Computed values

LDA predicts that BaSrRu2O6 (space group Imm2) (-1% biaxial strain in the (001) plane) has a V/N of 11.8 A^3/atom. GW (G0W0@PBE) predicts that ZrO2 (space group P42/nmc) (-1.5% uniaxial strain along [001]) has a computed minimum direct band gap of 5.476 eV. As measured, ZrO2 (tetragonal, P42/nmc) has a smallest direct gap of 5.87 eV (film, nanostructure, 5 nm layers in Al2O3 nanolaminate, Al2O3 absorption subtracted, optical transmission and reflection). MACE-MPA-0 (machine-learned potential) gives Ti2GaAl (space group Cmmm) a G_VRH of 71.45 GPa, a modulus of elasticity (Hill average) of 179.7 GPa, a Poisson's ratio from the Hill-averaged bulk and shear moduli of 0.258, a longitudinal sound speed in the polycrystalline material of 6.592 km/s, a transverse sound velocity vt of the polycrystalline aggregate of 3.767 km/s and a Debye temperature derived from elastic moduli of 495.9 K. r2SCAN predicts that CGe2O6 (space group #21) (at 2.5 gigapascals) has a computed minimum direct band gap of 4.390 eV. PBEsol gives Na2SrV4O12 (space group P4/nbm) (-3% uniaxial strain along [110]) an energy relative to the unstrained structure of 2.534 meV per atom and a tension-positive uniaxial stress of -1.776 GPa. WC predicts that vanadium monoxide (space group #221) (in the NbO lattice) has a net magnetization of 0.10 Bohr magnetons per atom. LDA predicts that Co3NiSi8 (space group #166) ((0001)-plane biaxial strain: -3%, cell clamped out of plane) has a DOS within ~0.4 eV of EF of 0.239 states/eV per atom, an energy relative to the unstrained structure of 34.40 meV per atom and an average in-plane stress (tensile positive) of -16.05 GPa. PBEsol gives SSeZn2 (space group #156) (remark: without LO-TO splitting) a maximum zone-center phonon frequency (no LO-TO splitting) of 302 cm^-1.